Computed values

With ωB97X-D3(BJ), we obtain for the reactant complex of the gas-phase ligand exchange Ir(hfac)(CO)2 + BH3 → IrH(CO)2 + BH2OC(CF3)(CHC(CF3)(O)) (singlet; hfac: hexafluoroacetylacetonate) a B-O distance (bond that the reaction forms) of 3.20 Å and a B-O Mayer bond order (bond that the reaction forms) of 0.00.

Calculations on a Se-on-O substitution in ordered Hf0.5Zr0.5O2 in P-1, no. 2 (at the 2i position of the ordered alloy, a site surrounded by 1 Hf, 2 Zr and 1 O atoms at 2.20 Å on average) with HSE06 hybrid DFT (remark: the host's gap may be too narrow) yield a transition level above valence band (+4/+2) of 1.65 eV, a transition level below conduction band (+4/+2) of 3.80 eV, a transition level above valence band (+2/0) of 2.33 eV and a transition level below conduction band (+2/0) of 3.11 eV.

With RPBE, we obtain for an ordered alloy with As on 1 of 16 Ru sites in Ru in P63/mmc (neutral Ru15As cell of symmetry P-6m2, in tension along [0001], other stresses relaxed) a true tensile stress (at 1% tensile strain) of 4.12 GPa, a true tensile stress (at 2.5% tensile strain) of 9.87 GPa, a true tensile stress (at 5% tensile strain) of 18.2 GPa, a true tensile stress (at 7.5% tensile strain) of 25.0 GPa, a true tensile stress (at 10% tensile strain) of 29.1 GPa and a true tensile stress (at 11.2% tensile strain) of 29.9 GPa.

Calculations on an O atom (bonded to 1 Ga and 2 Zn; 3.04 Å from the defect) at an O vacancy with one H 2.2 Å away (charge -1; as H on metal; the missing O was bonded to 1 In and 3 Zn; the metals nearest to the vacant site are Zn at 1.5 Å, In at 1.9 Å, Zn at 2.4 Å, Zn at 2.5 Å and Zn at 3.7 Å) in a-InGaZnO (In:Ga:Zn = 2:1:2) with HSE06 on r2SCAN geometries (remark: such values missed their lab check; a learned potential made the glass; metals trap two of the electrons, and in HSE06 such forms are almost never as stable as charge +1) yield a quadrupole coupling C_Q of ¹⁷O of 4.86 MHz.

With optB88-vdW//rev-vdW-DF2, we obtain for the CCOH* → CCO* + H* step on the (001) face of Al/Cu-terminated η2-CuAl, indexed with b < c < a (remark: not checked against measurements) a reaction energy (each species adsorbed separately) of -0.79 eV.

With harmonic transition-state theory on rev-vdW-DF2, we obtain for the fragmentation of adsorbed Si2H6 into adsorbed SiH3SiH2 and one hydrogen adatom on the Si-terminated (111) face of C54 TiSi2 precovered with fluorine at an areal density of 15.4 atoms/nm² (A = 1.36 nm²) (remark: this method missed its lab check on clean surfaces' barriers; the surface itself rearranges; the layer rearranges into a lower form than its reference; it may split as it lands; the layer has a lower arrangement that the search missed; counts from the reactant's rearranged layer; the top may be too high, as its layer is in a higher form than the reactant's; may include a further rebuilding of the surface) a log10 of the forward rate constant in s⁻¹ (200 °C) of -5.3, a log10 of the forward rate constant in s⁻¹ (300 °C) of -2.4 and a log10 of the forward rate constant in s⁻¹ (400 °C) of -0.4.

With r2SCAN meta-GGA, we obtain for a Ga atom (bonded to 4 O; 3.43 Å from the defect) at interstitial H (charge +1; as a hydroxyl; nearest metals Ga at 2.4 Å, Ga at 2.4 Å, Ga at 2.4 Å, In at 2.8 Å and In at 2.9 Å) in amorphous In-Ga mixed oxide with a molar In-to-Ga ratio of 2:1 (remark: such values missed their lab check; a learned potential made the glass) a quadrupole coupling C_Q of ⁷¹Ga of 14.7 MHz and a field-gradient asymmetry η of 0.81.

Calculations on an F atom (bonded to C; F-C 1.35 Å) of intact adsorbed hexafluorobutadiene on monoclinic HfO2 (-111) surface after fluorination (18.3 × 10¹⁴ F atoms/cm²) (θ = 0.76 nm⁻²) with PBEsol ΔSCF on r2SCAN+rVV10 geometries (remark: not checked against measurements; the surface is metastable, as it has a lower form) yield a core-level F 1s binding-energy shift (relative to F bonded to C in gaseous C4F6, 1.35 Å from its heavy neighbour) of -0.68 eV.

With HSE06 + one-dimensional multiphonon theory, we obtain for a N interstitial in sapphire (alumina) (spin state with total moment 0 μB for defect charge +3 and 1 μB for defect charge +2) (remark: the same atoms are lower as another defect; the carrier changes its orbital on the way; the repulsion is overstated; depends on where the coupling is taken; such values missed their lab check badly, and real capture can be far faster) a direct multiphonon capture cross-section at 300 K (hole capture at charge +2) of 3.9e-23 cm², a direct multiphonon capture cross-section at 450 K (hole capture at charge +2) of 9.2e-22 cm², a direct multiphonon capture coefficient at 300 K (hole capture at charge +2) of 3.1e-16 cm³/s and an activation energy of the capture cross-section near 300 K (hole capture at charge +2) of 0.21 eV.

With PBEsol on r2SCAN geometries, we obtain for vacancy-assisted Zr migration in trigonal ditantalum nitride (Ta2N) in P-31m, no. 162 (substitutional on the Ta site, paired with a Ta vacancy, chemical potentials limited by the elemental phases or spontaneous vacancy formation, competing compounds neglected) (remark: the same calculation in r2SCAN missed its lab check; diffusion in real samples may be far faster) an activation energy of diffusion with equilibrium vacancies (Ta-rich) of 6.40 eV and an activation energy of diffusion with equilibrium vacancies (N-rich) of 4.81 eV.

With r2SCAN+rVV10, we obtain for V_O near the a-HfO2/a-SiO2 interface, model 2 (1.2 Å into the amorphous SiO2 from interface 1, total charge 0, reaction: Si-Si + HF → Si-F + H-Si) (remark: one path at one site in one model; an end point may not be fully relaxed; may include a change elsewhere in the stack; the products have a lower arrangement; not checked against measurements) a reverse barrier of 2.00 eV.

With HSE06 ΔSCF, we obtain for an O atom (bonded to 1 Si at 1.66 Å and 2 Al at 1.79 to 1.93 Å; 3.3 Å from the defect's centre; 0.2 Å into the amorphous Al2O3 from the interface) at an O vacancy with added 2 H (charge 0; 0.8 Å into the amorphous Al2O3 from the interface) in a stack of all-amorphous Al2O3-on-SiO2 stack (remark: atoms' shifts narrowly missed their lab check; one small model of the interface) a core-level O 1s binding-energy shift (relative to the mean line inside the amorphous Al2O3 without the defect) of 0.24 eV.

Calculations on an Er-on-Ce substitution in cubic ceria (chemical potentials referenced to the elemental phases) with rev-vdW-DF2 with HSE06 band edges (remark: the guest's 4f shell is frozen; not checked against measurements) yield a formation energy with Fermi level in mid gap of 1.27 eV and a most stable charge with Fermi level in mid gap of -1 e.

With transition-state theory with Eckart tunneling on ωB97M-V//ωB97X-D3(BJ), we obtain for the gas-phase ligand exchange Ti(CH3)CpCl2 + Al(CH3)3 → Ti(CH3)2CpCl + Al(CH3)2Cl (remark: not checked against measurements; overstated, as the saddle lies below the reactants) a log10 of the rate constant in cm³ molecule⁻¹ s⁻¹ (100 °C, high-pressure limit) of -15.9, a log10 of the rate constant in cm³ molecule⁻¹ s⁻¹ (200 °C, high-pressure limit) of -15.8, a log10 of the rate constant in cm³ molecule⁻¹ s⁻¹ (300 °C, high-pressure limit) of -15.8 and a log10 of the rate constant in cm³ molecule⁻¹ s⁻¹ (400 °C, high-pressure limit) of -15.7.

With r2SCAN meta-GGA, we obtain for diffusion of the pair of substitutional W and a vacancy on Ta sites along the (11-21) twin boundary in WC-type TaN (remark: not checked against measurements) a migration barrier (along [1-100]) of 2.93 eV and a migration barrier (along [11-2-6]) of 2.19 eV.

Calculations on a Li interstitial in tetragonal barium titanate in P4mm, no. 99 (chemical potentials referenced to the elemental phases) with r2SCAN with HSE06 band edges (remark: the perfect host is probably unstable at 0 K; a lower state may be missing; not checked against measurements) yield a formation energy with Fermi level in mid gap of -1.01 eV and a most stable charge with Fermi level in mid gap of 1 e.

Calculations on the reaction AlH(CH3)2* → AlH(CH3)* + CH3* on Al/Ir-terminated IrAl(110) precovered with 3.9 Al per nm² (1.02 nm² cell) with r2SCAN+rVV10//rev-vdW-DF2 (remark: this method puts whole depositions too far uphill; it may split as it lands; an adsorbed state may be short-lived) yield a reaction energy (each species adsorbed separately) of -1.37 eV.

With ωB97M-V//ωB97X-D3(BJ), we obtain for the gas-phase reaction WOCl4 + CH3CH(CH3)OH → WO(CH3CH(CH3)O)Cl3 + HCl a Eckart tunneling factor at the highest transition state (100 °C) of 1, a Eckart tunneling factor at the highest transition state (200 °C) of 1, a Eckart tunneling factor at the highest transition state (300 °C) of 1 and a Eckart tunneling factor at the highest transition state (400 °C) of 1.

With r2SCAN+rVV10 on rescaled r2SCAN geometries, we obtain for interstitial B in MoN in Pnma (most stable site, B taken from B2H6 with release of H2) (remark: not checked against measurements; the defect's cell may have distorted, which slightly raises its energy) a solution energy (without zero-point energy) of 3.52 eV and a solution energy (with zero-point energy from r2SCAN) of 3.22 eV.

Calculations on O on N's site next to a vacancy of N in wurtzite GaN in P63mc (charge +1, spin 1/2, about Cs symmetry, nucleus: N with 4 Ga at 1.94 Å, 4.83 Å from the atom with the most spin, mean of 2 alike) with HSE06 hybrid DFT yield an isotropic ¹⁴N hyperfine coupling a of 16.4 MHz, an axial ¹⁴N hyperfine coupling b (A∥ = a + 2b) of 1.89 MHz, a quadrupole coupling eQVzz/h of ¹⁴N of 0.36 MHz, a field-gradient asymmetry η of 0.40, a net spin on the atom (in its Voronoi cell) of 0.041 electrons and a net s spin on the atom (in its PAW sphere) of 0.006 electrons.

Calculations on a freestanding 3.08 nm (111) film of cubic rhodium (Rh) in Fm-3m, no. 225 (thickness: 14 atomic layers, adsorbate: H (ordered, top side only), coverage: 8 atoms/nm²) with PBEsol on rescaled r2SCAN geometries (remark: functionals differ widely on its moments) yield a largest atomic magnetic moment of 0.00 μB.

Calculations on a Zn atom (bonded to 4 O; 3.75 Å from the defect) at an O vacancy with one H 2.1 Å away (charge -1; as H on metal; the missing O was bonded to 2 In and 2 Zn; the metals nearest to the vacant site are In at 1.4 Å, Zn at 2.2 Å, Zn at 2.6 Å, Zn at 2.7 Å and In at 2.7 Å) in a-InGaZnO (In:Ga:Zn = 5:1:6) with HSE06 on r2SCAN geometries (remark: such values missed their lab check; a learned potential made the glass; the structure isn't a minimum in HSE06; it may ionize in a larger cell; metals trap two of the electrons, and in HSE06 such forms are almost never as stable as charge +1) yield a quadrupole coupling C_Q of ⁶⁷Zn of 15.5 MHz.

With r2SCAN meta-GGA, we obtain for an Er-on-Ta substitution in Aurivillius-phase strontium bismuth tantalate in Cmc2_1, no. 36 a Bader charge of the Er atom (defect charge 0) of 2.20 e and a Bader charge of the Er atom (defect charge -2) of 2.18 e.

With r2SCAN meta-GGA, we obtain for a free-standing wire, 0.48 nm across and running along [0001], of hexagonal niobium disilicide (NbSi2) in P6_222, no. 180 (8 atoms/cell, cell formula Nb3Si5, competing magnetic solution, m_max = 0.2 μ_B, Σm_i = 0.09 μ_B) (remark: not checked against measurements; partly reconstructed from the ideal cut; another spin state competes) a ballistic conductance per cross-sectional area (300 K, current along the wire) of 0.440 ×10¹⁵ S/m².

With DD-PBE0, we obtain for O_i in a-In-Zn-O (In:Zn = 2:1) (at a site where it rests at charge 0 as a peroxide ion, with O bonded to Zn at 2.02 Å, In at 2.31 Å, and O bonded to In at 2.12 Å, Zn at 2.15 Å, Zn at 2.16 Å, Fermi level at the conduction band minimum, against ½O2) (remark: a learned potential made the glass; not checked against measurements, and a related check on crystals missed; one site in one model; includes a lasting rearrangement of the glass) a formation energy (charge -2) of -0.70 eV.

With optB88-vdW//rev-vdW-DF2, we obtain for the reaction CH4* → CH3* + H* on Si-terminated IrSi(011) (axes b < a < c) precovered with 8.9 CH3 per nm² (1.57 nm² cell) (remark: not checked against measurements; the layer rearranges into a lower form than its reference; the layer has a lower arrangement that the search missed) a reaction energy (each species adsorbed separately) of 0.66 eV.

With r2SCAN molecular dynamics, we obtain for the recoil ejection of NH3 from the surface of NH2/NH-terminated a-Si3N4, reconstructed, then dosed with HF at 5.2 nm⁻² (single trajectory, 0.5899 eV kick to the whole NH3 along the outward normal, not covalently bound, N 2.21 Å below the topmost atom, 1.16 nm² surface cell at 0 K) (remark: may be off, as the trajectory didn't conserve energy well; a learned potential made the glass) a gain in potential energy (at 20.8 fs) of 0.06 eV, a gain in potential energy (at 41.8 fs) of 0.14 eV, a gain in potential energy (at 65.8 fs) of 0.24 eV, a gain in potential energy (at 91.3 fs) of 0.32 eV, a gain in potential energy (at 119.8 fs) of 0.37 eV and a gain in potential energy (at 149.8 fs) of 0.39 eV.

With r2SCAN+rVV10, we obtain for the band of the torsion of CH3 bonded to three Mo (one mode per cell) at the reacting site after the step Pt(MeCp)Me3 → Pt(MeCp)Me2* + Me* on clean Mo(110) (simulation cell of 1.1 nm²) (remark: not checked against measurements; other bonds also changed, which the equation doesn't show; the product may have lower forms) an infrared intensity (per cell, field normal to the surface) of 0.0 km/mol.

Calculations on Ba on Zr's site in monoclinic ZrO2 in P21/c (charge -1, spin 1/2, about C1 symmetry, nucleus: Zr with 7 O at 2.01 to 2.74 Å, 2.74 Å from the atom with the most spin) with PBEsol on HSE06 geometries (remark: this charge is never the stable one; the isotropic part is numerically unsure by about 3 MHz; the isotropic part lacks core polarization) yield an isotropic ⁹¹Zr hyperfine coupling a of 7.67 MHz.

Calculations on the Si2Cl6* → 2 SiCl3* reaction on silicon-terminated CoSi2(111) carrying a 1.8 nm⁻² PF3 precoverage (A = 1.12 nm²) with rev-vdW-DF2 (remark: this method missed its lab check on clean surfaces' barriers; a lower path, on which other bonds change too, may exist; only an estimate, as no saddle converged) yield an activation barrier from the adsorbed reactant of 2.04 eV and an energy of the transition state relative to the gas-phase reactant of 1.43 eV.

Calculations on a Ni-on-Si substitution in zinc-blende Si0.5Ge0.5 (ordered alloy phase, net charge -1, electron spin 1/2, defect symmetry ≈ Cs) with PBEsol on HSE06 geometries (remark: not the lowest state that a search found; not HSE06's ground state) yield a net spin on all the Ge atoms of 0.36 electrons, a net spin on all the Ni atoms of 0.35 electrons and a net spin on all the Si atoms of 0.28 electrons.

With r2SCAN ΔSCF, we obtain for an O atom (of a hydroxyl; neighbours Ga at 2.02 Å (which has 5 O), Zn at 2.04 Å (3 O), In at 2.29 Å (6 O); H at 0.974 Å; 0.97 Å from the defect) at interstitial H (charge -1; as a hydroxyl; nearest metals Zn at 2.3 Å, Ga at 2.3 Å, In at 2.5 Å, Ga at 2.8 Å and Ga at 3.0 Å) in a-InGaZnO (In:Ga:Zn = 1:4:1) (remark: a learned potential made the glass; metals trap two of the electrons, and in HSE06 such forms are almost never as stable as charge +1; without the cell's charged background, about 0.2 eV higher per unit of positive charge) a core-level O 1s binding-energy shift (relative to its element's mean in the defect-free film) of 1.33 eV.